| Compound | Symmetry | Case | Theory | Average volume per atom [Å^3/atom] |
|---|---|---|---|---|
| monoclinic BaCa3MgTe5 | Cm, #8 | - | BEEF-vdW | 35 |
| cubic ordered Mg0.75Cd0.25Te | P-43m, #215 | - | HSE06 | 34 |
| tetragonal FeCu2Ga4 | I4/mmm, #139 | - | PBEsol | 14 |
| tetragonal ScZrZn2 | P4/mmm, #123 | - | MS1 | 19 |
| Mg2CoPtSb2 | P-4m2 | - | PBEsol | 19 |
| rhombohedral ordered In0.5Ga2.5BSb4 | R3m, #160 | - | MACE-MPA-0+D3(BJ) (machine-learned potential) | 27 |
| cubic BaY2O4 (barium yttrium oxide) | Fd-3m, #227 | +1.5% biaxial strain in the (110) plane | r2SCAN | 18 |
| VMn3Ge2C2 | P3m1 | - | r2SCAN | 11 |